DFT results

When Ag_Ta substitutional defect in amorphous Ta75Si25 (site average) is calculated with DFT (r2SCAN) (remark: not checked against measurements; a learned potential made the glass; sites were chosen for an easy hop of the host's atom), the binding energy to a neighbouring Ta vacancy (positive if they attract) is 0.36 eV, the barrier to hop into a neighbouring Ta vacancy is 0.37 eV and the activation energy of the vacancy hop relative to Ta's own (barrier difference less binding) is -0.48 eV.

When nickel interstitial in hydrogenated silicon nitride glass (SiN:H), 20 at.% hydrogen (defect charge -1, energetically preferred site of each cell, arithmetic mean over cells) is calculated with DFT (r2SCAN) (remark: this method missed its lab check; the glass is a bond-switching model; the guest binds to a flaw of the glass in some cells), the distance from Ni to its nearest atom is 1.54 Å.

We ran scalar-relativistic r2SCAN on an isolated pair of neutral Ta and Pt atoms (lowest electronic state found, positive if the Pt end is positive) and found that its dipole moment (0.45 Å apart) is -1.28 D, its dipole moment (0.5 Å apart) is -1.05 D, its dipole moment (0.6 Å apart) is -3.35 D, its dipole moment (0.7 Å apart) is -5.28 D, its dipole moment (0.8 Å apart) is -2.33 D and its dipole moment (0.9 Å apart) is -1.91 D.

We ran HSE06 on r2SCAN geometries on an O atom (bonded to 3 In; 3.63 Å from the defect) at an O vacancy holding one H (charge +1; as H on metal; the missing O was bonded to 3 In; nearest metals In at 1.9 Å, In at 2.3 Å, In at 2.4 Å, In at 3.4 Å and In at 4.0 Å) in amorphous In2O3 (remark: such values missed their lab check; a learned potential made the glass) and found that its quadrupole coupling C_Q of ¹⁷O is 4.20 MHz.